Computed values

According to DFT-HSE06, SrSiO3 (strontium metasilicate) (P-1, no. 2) (temperature: 300) has a BTE-calculated κ_latt in the direction of easiest heat flow at 300 K (DFT-HSE06) of 2.85 W/(m K), a mean phonon thermal conductivity κ_ph at 300 K for isotopically pure material (Boltzmann transport, HSE06) of 2.20 W/(m K), a four-phonon scattering fraction for heat-carrying phonons at 300 K (BTE, HSE06) of 6.2 %, a Λ_50 at 300 K (phonon BTE, HSE06) of 28.0 nm, a κ_L along a at 300 K (HSE06, BTE) of 2.11 W/(m K) and a HSE06 phonon thermal conductivity in the b direction at 300 K from Boltzmann transport theory of 2.17 W/(m K).